- amorphous HfO2 (6.7 OH per nm²) after substitution of Cl for OH at 5.0 per nm², recoil ejection of Cl from the surface, chlorine at a depth of 2.01 Å from the slab's highest atom, attached through 3 Cl–Hf bonds, recoiling perpendicularly outward, 0 K, 1.19 nm² cell: r2SCAN (remark: a learned potential made the glass) average Cl-Hf bond length to the surface before the kick 2.75 Å, net Bader charge of the kicked chlorine atom prior to recoil -0.68 e, mean Bader charge ⟨q_Hf⟩ of its bonding partners before the recoil 2.56 e